*RuCl(CO)2 → *Ru(CO)2 + *Cl on the Al/Ru-terminated RuAl(110) facet by harmonic transition-state theory on rev-vdW-DF2 (remark: this method missed its lab check on barriers) => log10 of the forward rate constant in s⁻¹ (200 °C) 8.2, log10 of the forward rate constant in s⁻¹ (300 °C) 8.9, log10 of the forward rate constant in s⁻¹ (400 °C) 9.4, log10 of the backward rate constant in s⁻¹ (300 °C, per site at unit coverages) 9.2
reaction Cu(hfac)2* → Cu(hfac)* + hfac* on Al-terminated θ-CuAl2(001) precovered with 10.9 H per nm², 1.83 nm² cell, hfac: hexafluoroacetylacetonate by harmonic transition-state theory on rev-vdW-DF2 (remark: this method missed its lab check on clean surfaces' barriers; the surface itself rearranges; the layer rearranges into a higher form than its reference, and a lower one may exist; it may split as it lands; the saddle has no imaginary mode on a rigid slab; may be too fast, as any rise to the separated fragments isn't counted) => log10 of the forward rate constant in s⁻¹ (200 °C) 12.0, log10 of the forward rate constant in s⁻¹ (300 °C) 12.1, log10 of the forward rate constant in s⁻¹ (400 °C) 12.1